Crystal & Space group & System & Theory & Remark & Result \\
\hline
ZnAlSbSe & R3m & on the lattice of CdAlSbSe & DFT (PBEsol) & - & mean distance to the nearest neighbour 2.586 Å; mean distance from the Zn site to its 4 nearest neighbours 2.660 Å \\
Au5ScS4 & P-1 & in the unit cell of Au5AsS4 & DFT (r2SCAN) & - & mean distance to the nearest neighbour 2.344 Å; mean distance from the Sc site to its 6 nearest neighbours 2.609 Å \\
In3Au2Sb5 & C2/m & in the unit cell of In3Ga2Sb5 & DFT (r2SCAN) & - & mean distance to the nearest neighbour 2.886 Å; mean distance from the Au site to its 6 nearest neighbours 2.848 Å \\
Ga2Al3P5 & Cm & in the unit cell of Ga2Al3As5 & hybrid DFT (HSE06) & - & mean distance to the nearest neighbour 2.456 Å; mean distance from the P site to its 4 nearest neighbours 2.458 Å \\
Tl2VSCl5 & I4mm & (001) biaxial strain, ε_∥ = +3%, ε_⊥ = 0 & hybrid DFT (HSE06) & - & mean distance to the nearest neighbour 2.547 Å; shortest distance from Cl to its first shell of neighbours 2.307 Å; longest distance from Cl to its first shell of neighbours 2.538 Å \\
NbCo2 & P63/mmc & -4.5% biaxial strain in the (10-10) plane, other dimensions held & DFT (PBEsol) & - & mean distance to the nearest neighbour 2.372 Å; shortest distance from Nb to its first shell of neighbours 2.626 Å; longest distance from Nb to its first shell of neighbours 2.864 Å \\
pyrite PtN2 & - & +1.5% [001] uniaxial strain, lateral dimensions fixed & hybrid DFT (HSE06) & - & mean distance to the nearest neighbour 1.634 Å; shortest distance from Pt to its first shell of neighbours 2.069 Å; longest distance from Pt to its first shell of neighbours 2.093 Å \\
Cs2CuBrCl6 & I4/mmm & +3% [001]/[100] shear strain & hybrid DFT (HSE06) & - & mean distance to the nearest neighbour 2.554 Å; shortest distance from Cs to its first shell of neighbours 3.790 Å; longest distance from Cs to its first shell of neighbours 3.997 Å \\
Nb5MoCo4 & P4/mmm & in the unit cell of Nb5MoRu4 & DFT (r2SCAN) & doubtful: the cells may be in different spin or electronic states, so their differences needn't come from the stated change & mean distance to the nearest neighbour 2.743 Å; mean distance from the Co site to its 14 nearest neighbours 2.924 Å \\
NiAs-type MoN & - & +5.4% [11-20]/[1-100] shear strain & DFT (r2SCAN) & - & mean distance to the nearest neighbour 2.168 Å; shortest distance from N to its first shell of neighbours 2.168 Å; longest distance from N to its first shell of neighbours 2.181 Å \\
ScP & P-6m2 & +3% uniaxial strain along [11-20], other dimensions held & DFT (r2SCAN) & - & mean distance to the nearest neighbour 2.715 Å; shortest distance from P to its first shell of neighbours 2.715 Å; longest distance from P to its first shell of neighbours 2.737 Å \\
V2Au & C2/m & (100) biaxial strain, ε_∥ = +1%, ε_⊥ = 0 & DFT (r2SCAN) & - & mean distance to the nearest neighbour 2.569 Å; shortest distance from V to its first shell of neighbours 2.481 Å; longest distance from V to its first shell of neighbours 3.203 Å \\
Ag2HfSeO6 & Fm-3m & in the unit cell of Ag2HfTeO6 & hybrid DFT (HSE06) & - & mean distance to the nearest neighbour 2.053 Å; mean distance from the Se site to its 6 nearest neighbours 1.830 Å \\
FeCo2Rh & I-4m2 & on the lattice of FeIr2Rh & DFT (PBEsol) & - & mean distance to the nearest neighbour 2.657 Å; mean distance from the Co site to its 12 nearest neighbours 2.657 Å \\
BaAgAlGa2 & Imm2 & in the unit cell of BaAgInGa2 & DFT (r2SCAN) & - & mean distance to the nearest neighbour 2.882 Å; mean distance from the Al site to its 4 nearest neighbours 2.736 Å \\
Mg2Pb3GeSn2S8 & C2/m & in the unit cell of Mg2Pb3GeSn2Se8 & hybrid DFT (HSE06) & - & mean distance to the nearest neighbour 2.891 Å; mean distance from the S site to its 6 nearest neighbours 2.961 Å \\
ScAlCl6 & - & nanosheet, +3% equibiaxial in-plane strain & DFT (r2SCAN) & - & mean distance to the nearest neighbour 2.368 Å; height between the outermost atoms 2.695 Å; shortest distance from Al to its first shell of neighbours 2.346 Å; longest distance from Al to its first shell of neighbours 2.346 Å \\
Zn2Ga3AlO8 & R-3m & +3.6% [1-100]/[0001] shear strain & DFT (r2SCAN) & - & mean distance to the nearest neighbour 1.947 Å; shortest distance from Ga to its first shell of neighbours 1.971 Å; longest distance from Ga to its first shell of neighbours 2.012 Å \\
cubic Laves phase YCo2 & Fd-3m & +1.6% biaxial strain in the (111) plane, other dimensions held & DFT (PBEsol) & - & mean distance to the nearest neighbour 2.644 Å; shortest distance from Co to its first shell of neighbours 2.503 Å; longest distance from Co to its first shell of neighbours 2.530 Å \\
Np2Te5 & P4_2/nmc & +1.5% [110] uniaxial strain, lateral dimensions fixed & DFT (PBEsol) & - & mean distance to the nearest neighbour 3.008 Å; shortest distance from Te to its first shell of neighbours 2.915 Å; longest distance from Te to its first shell of neighbours 3.400 Å \\
LuGe3 & Cmcm & in the unit cell of TiGe3 & DFT (r2SCAN) & - & mean distance to the nearest neighbour 2.502 Å; mean distance from the Lu site to its 10 nearest neighbours 2.806 Å \\
Ni4Au5 & I4/mmm & in the unit cell of Pd4Au5 & DFT (PBEsol) & - & mean distance to the nearest neighbour 2.756 Å; mean distance from the Ni site to its 12 nearest neighbours 2.805 Å \\
Hf4Te3Se5 & Pm & in the unit cell of Pt4Te3Se5 & DFT (r2SCAN) & - & mean distance to the nearest neighbour 2.623 Å; mean distance from the Hf site to its 6 nearest neighbours 2.654 Å \\
MgPd5Al4 & P4/mmm & -3% biaxial strain in the (100) plane, other dimensions held & DFT (r2SCAN) & - & mean distance to the nearest neighbour 2.589 Å; shortest distance from Mg to its first shell of neighbours 2.700 Å; longest distance from Mg to its first shell of neighbours 3.075 Å \\
Sn5SSe3Te & I4mm & +2% [001] uniaxial strain, lateral dimensions fixed & hybrid DFT (HSE06) & - & mean distance to the nearest neighbour 2.826 Å; shortest distance from Te to its first shell of neighbours 3.062 Å; longest distance from Te to its first shell of neighbours 3.455 Å \\
ZrTiSi & Pnma & in the unit cell of ZrNiSi & DFT (r2SCAN) & - & mean distance to the nearest neighbour 2.493 Å; mean distance from the Ti site to its 4 nearest neighbours 2.447 Å \\
TiW2O8 & P-3m1 & on the lattice of ZrW2O8 & HSE06+D3 & - & mean distance to the nearest neighbour 1.790 Å; mean distance from the Ti site to its 6 nearest neighbours 1.973 Å \\
Hf4B2GeZn & P-6m2 & in the unit cell of Hf4C2GeZn & DFT (r2SCAN) & - & mean distance to the nearest neighbour 2.441 Å; mean distance from the B site to its 6 nearest neighbours 2.305 Å \\
MgZnO2 & P3m1 & +3% uniaxial strain along [11-20], other dimensions held & DFT (r2SCAN) & - & mean distance to the nearest neighbour 1.991 Å; shortest distance from Mg to its first shell of neighbours 1.982 Å; longest distance from Mg to its first shell of neighbours 2.000 Å \\
γ-MoNi3 & - & (010) biaxial strain, ε_∥ = +2.4%, ε_⊥ = 0 & DFT (r2SCAN) & - & mean distance to the nearest neighbour 2.483 Å; shortest distance from Ni to its first shell of neighbours 2.476 Å; longest distance from Ni to its first shell of neighbours 2.623 Å \\
Pt2Co3Ni2Al7 & P2/m & +4.5% [010]/[100] shear strain & DFT (PBEsol) & - & mean distance to the nearest neighbour 2.445 Å; shortest distance from Pt to its first shell of neighbours 2.554 Å; longest distance from Pt to its first shell of neighbours 2.940 Å \\
AgAlO2 & P6_3/mmc & +6.75% [0001]/[11-20] shear strain & hybrid DFT (HSE06) & - & mean distance to the nearest neighbour 1.966 Å; shortest distance from O to its first shell of neighbours 1.920 Å; longest distance from O to its first shell of neighbours 2.105 Å \\